Within r²SCAN, an As dangling bond (backed by one Al, one Ga and one In) with added Br near the interface of Al2O3 on As-terminated In0.5Ga0.5As(001) (0.8 Å deep in In0.5Ga0.5As, measured from interface 2, its As-terminated (001) bottom face adjoining Al2O3) (remark: one site in one model; the carrier is trapped on other atoms nearby; the site was built around H, so may be tight; a lower structure may be missing; the passivant also bonds to other atoms; a nearby site is lower; a lower state of another sort isn't counted; not checked against measurements) is found to have a binding energy Eb referenced to an isolated Br atom, positive for a bound state, with the defect charge unchanged at 0 of 1.89 eV.

a Si dangling bond (backed by three O) with added Br near the interface of SiO2 on Si0.75Ge0.25(001) strained to Si (in the amorphous SiO2, 3.6 Å away from interface 2) was studied in r²SCAN (remark: one site in one model; the site was built around H, so may be tight; a lower structure may be missing; not checked against measurements), where its binding energy Eb referenced to an isolated Br atom, positive for a bound state, with the defect charge unchanged at 0 equals 4.33 eV, its binding energy relative to an isolated Br atom (positive if bound) with the Fermi level at the valence band maximum of Si0.75Ge0.25 equals 4.33 eV, its BE w.r.t. free Br atom (positive = bound, midgap EF in Si0.75Ge0.25) equals 4.33 eV and its BE w.r.t. free Br atom (positive = bound, EF at Si0.75Ge0.25 CB edge) equals 4.33 eV.

Within HSE, a C dangling bond (backed by three Si) with added Br near the interface of SiO2 on the polar faces of 4H-SiC (0.9 Å into the 4H-SiC from interface 2, the C face, (000-1), of 4H-SiC against SiO2) (remark: one site in one model; the site was built around H, so may be tight; a lower structure may be missing; its depth differs with its charge; not checked against measurements) is found to have a binding energy Eb referenced to an isolated Br atom, positive for a bound state, with the defect charge unchanged at +1 of 1.55 eV, a binding energy Eb referenced to an isolated Br atom, positive for a bound state, with the defect charge unchanged at 0 of 1.39 eV, a Br binding energy Eb (vs. free atom, positive = bound, EF at the 4H-SiC VBM) of 1.41 eV, a BE w.r.t. free Br atom (positive = bound, midgap EF in 4H-SiC) of 1.39 eV and an energy gain on capture of a neutral Br atom from vacuum (Fermi level at the 4H-SiC conduction-band minimum, positive if exothermic) of 0.10 eV.